* bare Ru(0001) surface, H2O adsorbed on a full inhibitor layer of hexanethiol (bound by HexSH → C6H13S* + ½ H2; 5.7 per nm²), 1.57 nm² supercell, gas pressure 10 Pa: transition-state theory on rev-vdW-DF2//r²SCAN+rVV10 (remark: r2SCAN+rVV10 missed its lab check on layers' densities and losses) log10 θeq of the intact molecule at 250 °C, neglecting reactions -9.4
* methyl-terminated amorphous SiO₂ with residual OH (2.8 Si-CH₃ and 1.4 OH per nm²), a model of SiOCH, tricarbonyl(trimethylenemethane)ruthenium adsorbed on a full inhibitor layer of octylphosphonic acid (bound by OctPO3H2 + OH* → PC8H18O3* + H2O; 0.7 per nm²), 1.45 nm² supercell, gas pressure 10 Pa: transition-state theory on r²SCAN+rVV10 (remark: not checked against measurements; one patch of a glass that a learned potential made; the slab may have a lower form; with estimated vibrations) log10 θeq of the intact molecule at 250 °C, neglecting reactions -8.3
* amorphous InGaZnO₄ surface bearing 6.9 OH groups per nm², tetrakis(dimethylamido)hafnium adsorbed on a full inhibitor layer of (dimethylamino)trimethylsilane (bound by SiMe3(NMe2) + H* → SiC3H9* + C2H7N; 3.4 per nm²), less one molecule per cell,, 1.16 nm² supercell, gas pressure 10 Pa: transition-state theory on HSE06-D3(BJ)//r²SCAN+rVV10 (remark: not checked against measurements; one patch of a glass that a learned potential made; the slab has a lower form; with estimated vibrations) log10 θeq of the intact molecule at 250 °C, neglecting reactions -7.6
* amorphous Al2O3 with 7.2 OH per nm², MoCl5 adsorbed on a full inhibitor layer of hexanethiol (bound by HexSH + OH* → C6H13S* + H2O; 4.5 per nm²), 1.11 nm² cell, gas at 10 Pa: transition-state theory on optB88-vdW//r²SCAN+rVV10 (remark: not checked against measurements; one patch of a glass that a learned potential made; the adsorbed precursor has a lower state, perhaps behind a barrier; the slab has a lower form; with estimated vibrations) log10 θeq of the intact molecule at 400 °C, neglecting reactions -8.2
* bare Mo(110) surface, MoCl5 adsorbed on a full inhibitor layer of trimethylamine (bound by NMe3 → C3H8N* + ½ H2; 3.3 per nm²), less one molecule per cell,, 1.54 nm² supercell, gas pressure 10 Pa: transition-state theory on r²SCAN+rVV10 (remark: not checked against measurements; with estimated vibrations) log10 θeq of the intact molecule at 400 °C, neglecting reactions 0.0
* amorphous WO3 with 4.1 OH per nm² (a model of tungsten's native oxide), dimethylbis(methylcyclopentadienyl)hafnium adsorbed, 1.46 nm² cell, gas at 10 Pa: transition-state theory on HSE06-D3(BJ)//r²SCAN+rVV10 (remark: not checked against measurements; one patch of a glass that a learned potential made) log10 θeq of the intact molecule at 250 °C, neglecting reactions -5.6
* bare TiN(100) surface, ZrCl4 adsorbed on a full inhibitor layer of butanethiol (bound by BuSH → C4H9S* + ½ H2; 5.6 per nm²), 1.78 nm² supercell, gas pressure 10 Pa: transition-state theory on r²SCAN+rVV10 (remark: not checked against measurements; the reference layer relaxed to a lower form; with estimated vibrations) log10 θeq of the intact molecule at 250 °C, neglecting reactions -10.0
* amorphous HfO₂ surface bearing 6.7 OH groups per nm², (cyclopentadienyl)tris(dimethylamido)hafnium adsorbed on a full inhibitor layer of 3-hexyne (bound by hexyne + H* → C6H11*; 2.5 per nm²), 1.19 nm² supercell, gas pressure 10 Pa: transition-state theory on HSE06-D3(BJ)//r²SCAN+rVV10 (remark: not checked against measurements; one patch of a glass that a learned potential made; with estimated vibrations) log10 θeq of the intact molecule at 250 °C, neglecting reactions -8.4
* amorphous Si₃N₄ slab with NH₂ and NH densities of 4.3 and 4.3 nm⁻² bearing the N-WCl₄* species left when WCl₅ reacts with N-H* and gives off HCl, H2 adsorbed, 1.16 nm² supercell, gas pressure 10 Pa: transition-state theory on ωB97M-V//r²SCAN+rVV10 (remark: not checked against measurements; one patch of a glass that a learned potential made; the slab has a lower form) log10 θeq of the intact molecule at 250 °C, neglecting reactions -7.8
* bare Cu(111) surface, diethyl sulfide adsorbed, 0.88 nm² supercell, gas pressure 10 Pa: transition-state theory on optB88-vdW//r²SCAN+rVV10 (remark: not checked against measurements) log10 θeq of the intact molecule at 250 °C, neglecting reactions -3.6
* W(110) with a (2×1) overlayer of 0.5 ML O in threefold hollow sites, butanethiol adsorbed, 1.13 nm² supercell, gas pressure 10 Pa: transition-state theory on r²SCAN+rVV10 (remark: not checked against measurements) log10 θeq of the intact molecule at 250 °C, neglecting reactions -1.0
* bare C54-TiSi2(001), HfCl4 adsorbed on a full inhibitor layer of acetic acid (bound by AcOH → C2H3O2* + H*; 3.2 per nm²), 1.57 nm² cell, gas at 10 Pa: transition-state theory on r²SCAN+rVV10 (remark: not checked against measurements; the slab has a lower form; with estimated vibrations) log10 θeq of the intact molecule at 250 °C, neglecting reactions 0.0
* amorphous TiO2 with 4.1 OH per nm², dicarbonyl(cyclopentadienyl)(ethyl)ruthenium adsorbed, 1.46 nm² cell, gas at 10 Pa: transition-state theory on ωB97M-V//r²SCAN+rVV10 (remark: not checked against measurements; one patch of a glass that a learned potential made) log10 θeq of the intact molecule at 250 °C, neglecting reactions -4.9